* Rh2O3 (R-3c), (0001) surface, 18.7 Å film: r²SCAN+D3(BJ) electron affinity χ 4.4 eV
* NiSi, (001) film, about 11 Å thick, with Ti for the outermost Ni: DFT-PBEsol workfunction 4.0 eV
* OSn (Pmn2$_{1}$), two-dimensional crystal, 4 ML: rev-vdW-DF2 cleavage energy 0.3 J/m2
* Br$_{4}$F$_{2}$Mg$_{3}$ (100) (I4/mmm), 7.7 Å thick layer: DFT-PBEsol valence band maximum below the vacuum level 7.4 eV
* SiGeO4 (P21/c): DFT-r2SCAN (remark: doubtful: it includes the strain energy of another functional's geometry) E$_{f}$ -2.1 eV/atom
* Rh$_{2}$S$_{3}$, (0001)-oriented film, thickness ≈ 8 Å, Ir substituted for the outermost Rh: rSCAN valence band maximum below the vacuum level 5.5 eV
* delta-NW (11$\bar{2}$0), 5.7 Å thick layer: DFT-PBE γ$_{surf}$ 1.7 J/m2
* AlLa$_{2}$O$_{6}$Sc (R$\bar{3}$): SevenNet-l3i5 (machine-learned potential) E$_{f}$ -3.4 eV/atom